DFT results

Calculations on AgZn2GaO4 (I-42m) with DFT-HSE06 yield a calculated largest energy gap near the Fermi level of 1.649 eV and a calculated HOMO-LUMO energy gap ΔEHL of 1.649 eV.
Calculations on a 2D slab of UO2Cl with DFT-PBEsol yield a valence band maximum below the vacuum level of 5.7 eV.